Calculated properties

amorphous InGaZnO4 of low density (5.53 g/cm³), O atom (bonded to 3 In at 2.08 to 2.13 Å), defect-free, quenched sample 8 by HSE06 on r2SCAN geometries (remark: such values missed their lab check; a learned potential made the glass) -> ¹⁷O quadrupolar coupling constant C_Q 4.09 MHz